DFT results

## heterobilayer with ZrS2 on top of polar CuBiP2S6, √3×√3 on 1×1, 30° twist, polar layer lattice-matched by strain, its polarization P directed away from ZrS2, contact at its Cu-free surface
r2SCAN+rVV10 results
remark: not checked against measurements
valence band offset (ZrS2's edge minus the polar layer's): -0.362 eV
valence band edge of ZrS2 relative to the vacuum below the polar layer: -6.484 eV
conduction band offset (ZrS2's edge minus the polar layer's): -1.124 eV
conduction band edge of ZrS2 relative to the vacuum below the polar layer: -4.947 eV

## HfSe2/Al2Se3 heterobilayer with polar α-In2Se3-type Al2Se3, 1×1/1×1 stack, matching strain applied to the polar layer, its 6-fold side facing HfSe2 and its polarization P pointing away
rev-vdW-DF2 with spin-orbit coupling results
remark: not checked against measurements
valence band offset (HfSe2's edge minus the polar layer's): 1.050 eV
valence band edge of HfSe2 relative to the vacuum below the polar layer: -3.698 eV
conduction band offset (HfSe2's edge minus the polar layer's): -0.268 eV
conduction band edge of HfSe2 relative to the vacuum below the polar layer: -3.419 eV